Computed values

r2SCAN predicts that MgCdIn4Se8 (space group F-43m) has a net moment of 0.00 μB/atom.
r2SCAN+rVV10 gives LiBiSe2 (space group Fd-3m) a net moment of 0.00 μB/atom.
r2SCAN predicts that CsRbO2 (space group Pmmn) has a net moment of 0.00 μB/atom.
r2SCAN+rVV10 predicts that BaAl2TeI6 (space group Cc) has a net moment of 0.00 μB/atom.
r2SCAN gives lithium aluminium hydride (space group Cmmm) a net moment of 0.00 μB/atom.
PBEsol gives Li2PtZn (space group F-43m) a net moment of 0.00 μB/atom.
r2SCAN predicts that BaGaH5 (space group R32) has a net moment of 0.00 μB/atom.
r2SCAN+U gives sodium hexafluoroferrate(III) (space group R3) (remark: the magnetic order is undecided) a net moment of 0.00 μB/atom.
r2SCAN gives PaTe (space group R-3m) a net moment of 0.00 μB/atom.
r2SCAN gives Ti6IrIn (space group Pm-3) a net moment of 0.00 μB/atom.
r2SCAN gives TaSi2 (space group I4/mmm) a net moment of 0.00 μB/atom.
r2SCAN+rVV10 predicts that vacancy-ordered double perovskite rubidium hafnium chloride (space group Fm-3m) has a net moment of 0.00 μB/atom.
HSE06 gives NaSbO2 (space group C2/c) a net moment of 0.00 μB/atom.
r2SCAN+rVV10 predicts that magnesium chlorite (space group C2/c) has a net moment of 0.00 μB/atom.
rev-vdW-DF2 gives AsSeI (space group Pnma) a net moment of 0.00 μB/atom.
r2SCAN+rVV10 predicts that In3AlSe6 (space group P1) has a net moment of 0.00 μB/atom.
r2SCAN predicts that NaLa3I4 (space group P-3m1) has a net moment of 0.00 μB/atom.
r2SCAN+D4 gives ZrGeTe (space group P4/nmm) a net moment of 0.00 μB/atom.
r2SCAN predicts that CaBiTe2 (space group R-3m) has a net moment of 0.00 μB/atom.
r2SCAN predicts that BaHfV2O8 (space group P-3m1) has a net moment of 0.00 μB/atom.
r2SCAN gives HgSbF4 (space group P1) a net moment of 0.00 μB/atom.
r2SCAN gives KSnF3 (space group R3c) a net moment of 0.00 μB/atom.
r2SCAN gives Tl2BaSnSe4 (space group I-42m) a net moment of 0.00 μB/atom.
r2SCAN gives IrBO3 (space group R-3c) a net moment of 0.00 μB/atom.
r2SCAN+U gives Li2FeTcO6 (space group R3) a net moment of 0.00 μB/atom.
r2SCAN+rVV10 gives Li2NiP2 (space group Cmcm) a net moment of 0.00 μB/atom.
r2SCAN predicts that MgIr2Ge (space group Fm-3m) has a net moment of 0.00 μB/atom.
r2SCAN predicts that C14 SrMg2 (space group P63/mmc) has a net moment of 0.00 μB/atom.
r2SCAN+rVV10 gives ZrV2O6F2 (space group P-3m1) a net moment of 0.00 μB/atom.
r2SCAN+rVV10 gives Ti3Te (space group Pm-3n) (remark: the magnetic order is undecided) a net moment of 0.34 μB/atom.
r2SCAN+rVV10 predicts that CsAgBr2 (space group Cmcm) has a net moment of 0.00 μB/atom.
r2SCAN predicts that Sc2SeS2 (space group Immm) has a net moment of 0.00 μB/atom.